| Formula | Space group | Theory | Partial DOS of Sr 4d states at E<sub>F</sub> per eV and Sr atom | Partial DOS of Au 5d states at E<sub>F</sub> per eV and Au atom | Partial DOS of Ge 4s states at E<sub>F</sub> per eV and Ge atom | Partial DOS of Ge 4p states at E<sub>F</sub> per eV and Ge atom |
|---|---|---|---|---|---|---|
| Au1 Ge1 Sr1 | P6<sub>3</sub>/mmc, #194 | r²SCAN | 0.33 | 0.15 | 0.027 | 0.88 |